According to DFT-r2SCAN, Ta(i) in diamond-cubic germanium in Fd-3m has a distance from the Ta atom to its nearest neighbour, Ge (charge +1) of 2.48 Å and a distance from the Ta atom to its nearest neighbour, Ge (charge 0) of 2.48 Å.